Compound, Symmetry, Case, Theory, Remark, Result
GeSi₆C, R3m, under 5 GPa pressure, GFN1-xTB (tight binding), -, average volume per atom 18.9 Å^3/atom
Y₃PdAg₂, P3̄m1, -, DFT-PBEsol, -, DOS within ~0.2 eV of EF 0.673 states/eV per atom; G_VRH 32.35 GPa; aggregate Young's modulus Y (VRH) 86.02 GPa; stiffness matrix element C11 128.8 GPa; stiffness matrix element C12 65.37 GPa; stiffness matrix element C13 58.28 GPa
ZrFeRhGa, F4̄3m, "biaxial ε∥ = +1.5%, (001) plane", HSEsol, doubtful, calculated Eg 0.65 eV
HfPtS3Te, P3m1, -, r²SCAN+rVV10, -, lowest zone-center optical phonon frequency (negative if imaginary) 22.76 cm⁻¹